DFT results

[r2SCAN+rVV10] wurtzite Al0.67Sc0.33N with Mg on 4.17% of the cation sites and O on 4.17% of the anion sites, zero pressure, single Al30Sc16Mg2N46O2 SQS realization, uniform (no nucleation or domain walls) switching through the layered hexagonal structure: V_TS per cation = 22.13 Å³, transition-state c/a ratio = 1.292, calculated energy gap (at the transition state) = 2.2 eV